Simulation summary

CdLiO2Rb (P3m1) / WC (remark: doubtful: it includes the strain energy of another functional's geometry) / E_f -1.30 eV per atom
CdCs2S2 (Ibam) / MACE-MPA-0 (machine-learned potential) / E_f -1.00 eV per atom
Ba2HfO4 (Pbam) / r2SCAN / E_f -3.28 eV per atom
V5Ge (Cmmm) / LDA (remark: doubtful: it includes the strain energy of another functional's geometry) / E_f -0.17 eV per atom
La2SeSCl2 (Pmn21) / PBEsol / E_f -2.29 eV per atom
AgCu3Pt (R3m) / vdW-DF-C09 (remark: doubtful: it includes the strain energy of another functional's geometry) / E_f 0.03 eV per atom
Mo2Ru4Si3Ti3 (I4/mmm) / MS0 / E_f -0.63 eV per atom
As3GaIn3Sb (P3m1) / PBEsol / E_f -0.14 eV per atom
InSi2 (R-3m) / PBEsol / E_f 0.21 eV per atom
Au5Cr (Cmmm) / r2SCAN+rVV10 (remark: doubtful: it includes the strain energy of another functional's geometry) / E_f -0.05 eV per atom
In2YZr (Fm-3m) / WC / E_f -0.33 eV per atom
HgO3Zn2 (R-3m) / PBEsol / E_f -1.02 eV per atom
Cs2O8S2Sr (R-3m) / LDA / E_f -2.41 eV per atom
Ge3Hf2Mn3Sc (Amm2) / PET-OMat-S (machine-learned potential) / E_f -0.56 eV per atom
Br4O4ScV3 (Fmm2) / r2SCAN+D3(BJ) / E_f -2.33 eV per atom
ScAl3Si2O10 (Pnn2) / SevenNet-l3i5 (machine-learned potential) / E_f -2.99 eV per atom
As2GaY (P-4m2) / PET-MAD-S 1.6 (machine-learned potential) / E_f -0.69 eV per atom
Hf2Zr8CuAu (I4/mmm) / HSE06 / E_f -0.08 eV per atom
Al4GaIn3 (P4/mmm) / r2SCAN+rVV10 (remark: doubtful: it includes the strain energy of another functional's geometry) / E_f 0.18 eV per atom
FeIrSi8 (Cmmm) / LDA (remark: doubtful: it includes the strain energy of another functional's geometry) / E_f -0.28 eV per atom
Si2TiZr (C2/m) / r2SCAN / E_f -0.49 eV per atom
MgZnZr2 (P4/mmm) / r2SCAN / E_f -0.08 eV per atom
RbK2TaSe4 (I-42m) / N12 / E_f -0.98 eV per atom
In2SSn (I-42d) / PBEsol / E_f -0.19 eV per atom